Computed values

crystal  symmetry  case  theory  remark  result
TiO (titanium monoxide)  P6̄2m  biaxial ε∥ = +1.5%, (0001) plane  PET-OMat-S (machine-learned potential)  -  lowest optical-branch frequency at the BZ center (negative for an imaginary mode) 272.3 cm-1
calcium yttrium gold germanide CaYAu₂Ge₂  P3̄m1  -  PET-OMat-S (machine-learned potential)  without LO-TO splitting  highest optical phonon frequency at Γ 195 cm-1